First-principles data

Crystal	Symmetry	System	Functional	Remark	Result
GaAs(110), with one OH on each top Ga and one H on each top As	-	F atom (in F5W; bonded to W; F-W 1.85 Å; one of 4 alike) of the adsorbed product of the step O-H* + WF6 → O-WF5* + HF, coverage 0.74 per nm²	r2SCAN+rVV10	the surface is metastable, as it has a lower form; the product may have lower forms	height above the adsorbate-free surface's top heavy atom 2.2 Å
supported 6-atom Pd cluster on hydroxylated m-HfO2(-111) bearing 2.3 terminal and 2.3 bridging OH groups per square nanometre	-	no chemical reaction with the support	HSE06+D3(BJ)//r2SCAN+rVV10	the same calculation in r2SCAN+rVV10 missed its lab check	energy of the heaped or upright form less the flat-lying form -1.64 eV
entrance-channel complex of the gas-phase Mo(C2H5)Cl3 + Zn(C2H5)2 → Mo(C2H5)2Cl2 + Zn(C2H5)Cl exchange reaction	-	triplet electronic state	ωB97X-V	-	Mo-Cl distance (bond that the reaction breaks) 2.29 Å; Mo-Cl Mayer bond order (bond that the reaction breaks) 0.98; Zn-C distance (bond that the reaction breaks) 2.03 Å; Zn-C Mayer bond order (bond that the reaction breaks) 0.72; Mo-C distance (bond that the reaction forms) 2.59 Å; Mo-C Mayer bond order (bond that the reaction forms) 0.31
gaseous GaMe2(tBu)	-	name: (tert-butyl)dimethylgallium	binary-encounter-Bethe (BEB) theory on G0W0 levels//ωB97X-D3(BJ)	this method missed its lab check	peak total electron-impact ionization cross section 21.9 Å²
RuAl	Pm-3m	kink in a ledge lying along [1-11] on the (110) surface plane, unreconstructed stepped (10 7 -2) surface, kink–kink distance 12.0 Å, terrace width 8.9 Å, kink enriched in aluminum by 0.5 atoms with respect to bulk and terrace stoichiometry, the Al atom having 11 neighbours inside 3.09 Å	DFT-PBEsol	-	outward displacement from the bulk site (normal to the vicinal surface) -0.01 Å; mean change in its bond lengths from the bulk -0.1 %
NbB2	P6/mmm	Sc migration by the vacancy mechanism, on Nb's site, paired with a vacancy of Nb	PBEsol on r2SCAN geometries	the same calculation in r2SCAN missed its lab check	activation energy of diffusion at a fixed vacancy concentration 6.45 eV
InP	-	nearest-neighbor Se_P–H_i pair, charge 0, C3v symmetry, local vibrational mode: the 2nd highest of 2 found about its light atoms, a bend or wag of H across its bond to In, 2-fold degenerate	PBEsol at r2SCAN's lattice	-	harmonic wavenumber (64-site cell, one k-point) 636 cm-1
bilayer of H-MoSTe (S-Mo-Te from the bottom) on H-MoSTe (Te-Mo-S from the bottom) in AbA AbA stacking	-	atomic planes listed from the bottom, A/B/C for anions and a/b/c for cations	r2SCAN+rVV10	not checked against measurements	energy relative to AbA BcB stacking 85.57 meV per unit cell; interlayer spacing between the facing atomic planes 3.662 Å
CuAu-I ordered InGaAs2	P-4m2	C on As's site next to C on As's site, an ordered alloy, in its lowest form at each charge	DFT-HSE06	the pair may not be bound; a charge isn't stable at this strain; not checked against measurements	change in formation energy at a hydrostatic volume change of +1.5% (charge -2, Fermi level at the valence band top) 342 meV; change in formation energy at +2% biaxial strain in the (001) plane (charge -2, Fermi level at the valence band top) 540 meV
V_Ga near the interface of SiO2 on polar GaN surfaces	-	3.3-Å depth in GaN relative to interface 1, (0001) (Ga-polar) GaN face adjoining SiO2, bonded to 4 N atoms	DFT-HSE06	one site in one model; a metastable level; the defect moves or rebonds away from this site; a broken-symmetry spin state; this method missed its lab check	transition level above valence band of GaN (+2/+1) 1.12 eV; transition level below conduction band of GaN (+2/+1) 2.09 eV; transition level above valence band of amorphous SiO2 (+2/+1) 2.14 eV; transition level below conduction band of amorphous SiO2 (+2/+1) 5.33 eV
ZrC	Fm-3m	diffusion of interstitial O, stable configuration: substitutional O on the C sublattice plus the ejected C atom	DFT-r2SCAN	not checked against measurements; reaching this path from the most stable site may cost more	migration barrier for diffusion in three dimensions (without zero-point energy) 2.30 eV; migration barrier for diffusion in three dimensions (with zero-point energy) 2.33 eV
alpha-Al2O3	-	nearest-neighbor Hf_Al–H_i pair, ground-state configuration in each charge state	DFT-r2SCAN	the pair may not be bound; not checked against measurements	lowest principal value of the elastic dipole (positive if it expands the crystal) (charge +2, Fermi level at the valence band top) 13.7 eV; middle principal value of the elastic dipole (positive if it expands the crystal) (charge +2, Fermi level at the valence band top) 20.9 eV; highest principal value of the elastic dipole (positive if it expands the crystal) (charge +2, Fermi level at the valence band top) 42.9 eV
GaP	-	Pt_Ga, ground-state configuration in each charge state	DFT-HSE06	the spin is unsure; it may have changed its form; not checked against measurements	change in formation energy at +1% strain under uniaxial stress along [110] in the most favourable orientation (charge +1, Fermi level at the valence band top) -63 meV
neutral Si–N bond hydrolysis in SiF3–N(CH3)2 (SiCN cluster model) in water	-	associative pathway in pure water, 3 extra explicit H2O	ωB97M-V/SMD//B3LYP-D4	this method missed its lab check; the change with temperature is unreliable; ωB97M-V's Si-N barriers are far below those from measured etch rates	Gibbs energy barrier at 80 °C (largest rise from the reactants or any minimum reached first) 46.9 kJ/mol; log10 of the Eyring rate per bond in s⁻¹ (80 °C, in pure water) 5.9; Gibbs energy barrier at 160 °C (largest rise from the reactants or any minimum reached first) 58.8 kJ/mol; log10 of the Eyring rate per bond in s⁻¹ (160 °C, in pure water) 5.9
O on N's site beside O on N's site in free-standing monolayer h-BN	-	-	rev-vdW-DF2	such values missed their lab check	transition level above valence band (+2/+1) 0.21 eV; transition level relative to the vacuum level (+2/+1) -5.77 eV; transition level above valence band (+1/0) 1.54 eV; transition level relative to the vacuum level (+1/0) -4.43 eV; transition level above valence band (0/-1) 4.56 eV; transition level relative to the vacuum level (0/-1) -1.42 eV
amorphous ternary oxide containing gallium and zinc in a mole ratio of 1 to 5	-	O atom (bonded to 5 Zn; 3.70 Å from the defect) at interstitial H (charge -1; as a hydroxyl; nearest metals Ga at 2.4 Å, Zn at 2.6 Å, Zn at 2.7 Å, Zn at 2.8 Å and Zn at 2.8 Å)	DFT-r2SCAN	not checked against measurements; a learned potential made the glass; metals trap two of the electrons, and in HSE06 such forms are almost never as stable as charge +1; includes a lasting rearrangement of the glass; without the cell's charged background, about 0.2 eV higher per unit of positive charge; with the core hole its sign may differ	initial-state O 1s binding-energy shift (relative to its element's mean in the defect-free film) -0.46 eV; initial-state O 1s binding-energy shift (relative to the same atom without the defect) -0.18 eV
amorphous multicomponent oxide with In, Ga and Zn cations in a mole ratio of 1:2:1	-	In atom (bonded to 5 O; 3.71 Å from the defect) at an O vacancy holding one H (charge +1; as H on metal; the missing O was bonded to 2 In and 1 Ga; nearest metals Ga at 1.9 Å, In at 2.3 Å, In at 2.3 Å, Zn at 3.0 Å and In at 3.7 Å)	DFT-r2SCAN	such values missed their lab check, which had only other elements; a learned potential made the glass	quadrupole coupling C_Q of ¹¹⁵In -180 MHz; field-gradient asymmetry η 0.35
amorphous In-Ga oxide (In:Ga = 1:2)	-	O atom (bonded to 2 In and 1 Ga at 1.84 to 2.12 Å), defect-free, quenched sample 4	LAK on r2SCAN geometries	such values missed their lab check; a learned potential made the glass	quadrupole coupling C_Q of ¹⁷O 5.42 MHz
NiAl	Pm-3m	Si-O pair (Si on Al's site and O off-centre on a vacant Ni site), CsCl type structure, 108-site supercell, 2.63 Å apart, on lattice sites 2.48 Å apart, sharing 1 host neighbour, O beside 3 Al and 1 Ni	DFT-r2SCAN	not checked against measurements; may include binding to the vacancy beside O	binding energy (positive if they attract) -0.271 eV
adsorbate-free Ta(110)	-	W atom (in Cl4W; bonded to 4 Cl, and to 4 Ta of the surface) of the adsorbed product of the step WCl5 → WCl4* + Cl*, coverage 0.81 × 10¹⁴ cm⁻²	r2SCAN+rVV10	the product may have lower forms	shortest bond length W-Cl 2.47 Å; longest bond length W-Cl 2.53 Å; shortest bond length W-Ta (to the surface) 2.59 Å; longest bond length W-Ta (to the surface) 3.00 Å; height above the adsorbate-free surface's top heavy atom 1.9 Å
VN	P-6m2	Cd diffusion via vacancies, V-site substitutional–vacancy pair, vacancy also on the V site	PBEsol on r2SCAN geometries	not checked against measurements; a structure wasn't relaxed in its final electronic state; activation energies built on it missed their lab check	migration barrier (within the (001) plane) 2.81 eV; upper bound on the migration barrier (in all three dimensions) 3.09 eV; top of the highest hop in which the guest moves (above the lowest guest-vacancy pair) 1.43 eV
amorphous ternary oxide containing gallium and zinc in a mole ratio of 2 to 1	-	O atom (of a hydroxyl; neighbours Zn at 1.91 Å (which has 4 O), Ga at 2.03 Å (5 O); H at 0.974 Å; 0.97 Å from the defect) at interstitial H (charge +1; as a hydroxyl; nearest metals Zn at 2.4 Å, Zn at 2.5 Å, Ga at 2.6 Å, Zn at 2.7 Å and Ga at 3.0 Å), convolved with a 1 eV broadening function, energies calibrated on the observed peak of ZnO	LAK with a full core hole on r2SCAN geometries	not checked against measurements; a learned potential made the glass; includes a lasting rearrangement of the glass	peak cross-section of the O K-edge absorption (1st of 2 peaks) 1.21 Mb; peak cross-section of the O K-edge absorption (2nd of 2 peaks) 0.44 Mb
Br/Ru(10-10) with 6.5 Br atoms nm⁻² adsorbed on the originally clean surface	-	removal of one surface atom as Ru(g), lateral cell area of 0.92 nm²	rev-vdW-DF2//r2SCAN+rVV10	not checked against measurements; an upper bound; its electronic state is in doubt; r2SCAN+rVV10's magnetism here may be an artefact	removal energy (at the easiest site found, with any ligands taken from the surface) 7.70 eV
N2H4* → 2 NH2* on Cl-precovered Ir(111) (7.8 Cl/nm²)	-	simulation cell of 1.03 nm² in the surface plane	harmonic transition-state theory on RPBE//rev-vdW-DF2	the layer rearranges into a higher form than its reference, and a lower one may exist; the search may have missed a lower arrangement of the layer; the saddle is mainly another motion than the bond's breaking	log10 of the forward rate constant in s⁻¹ (200 °C) 3.6; log10 of the forward rate constant in s⁻¹ (300 °C) 5.5; log10 of the forward rate constant in s⁻¹ (400 °C) 6.9; log10 of the backward rate constant in s⁻¹ (300 °C, per site at unit coverages) 8.6